Computed values

Formula  Symmetry  Case  Theory  Remark  Computed band gap [eV]  experimental value
wurtzite InN  P63mc  -  HSE03  -  0.54  band gap = 0.69 eV (wurtzite, 298 K)
ZnSnSb2  I-42d  -  r²SCANh  -  0.40  band gap = 0.4 eV (chalcopyrite, 298 K)
SnGe2SiO8  Pmmm  (001) plane strained biaxially by -1.5%  PBE0@PBE  -  4.31  -
β-Li2TiO3  C2/c  +1% biaxial strain in the (100) plane  PBEsol  -  3.10  -
InGaAl2S5O  P1  -3% biaxial strain in the (001) plane  HSE06  -  2.57  -
Pt6GaPb  P4/mmm  -  PW91  -  0.00  -
VOF3  Pnc2  (100) plane strained biaxially by +1.5%  HSE06  -  3.51  -
ZnCr2O4  Fd-3m  +2.4% biaxial strain in the (001) plane  r²SCAN  not the ground state  2.18  -
Pt2S3Se  P3m1  fixed Sn2S3Se cell  LDA  -  0.64  -
Cd2ZnS2Se  P3m1  -  PBE0  -  2.11  -
orthorhombic tridymite (SiO2)  C2221  +2.25% shear strain between [001] and [010]  PBE0@PBE  -  8.04  unstrained SiO2 (quartz, P3121): band gap = 9.0 eV (approximate)
CuInNF  P3m1  -  r²SCAN  doubtful: the gap is so narrow that the bands may be crossed or inverted  0.14  -